monoclinic C₃H₅ClN₂O [P2₁/c] by r²SCAN+rVV10 => band gap pressure coefficient -16.6 meV/GPa, calculated band gap volume deformation potential 0.28 eV, calculated V(∂Eg^dir/∂V) 0.26 eV, bulk modulus of elasticity 17.0 GPa